First-principles data

According to HSE06@PBE, Be2InN2Cl (P-6m2) has a calculated minimum direct energy gap of 2.018 eV. At the GGA-PBEsol level, L12 TiPt3 (Pm-3m) shows a speed of sound (longitudinal, polycrystalline) of 4.953 km s⁻¹, a transverse sound velocity vt of the polycrystalline aggregate of 2.662 km s⁻¹ and a θD from elastic constants of 360.4 K.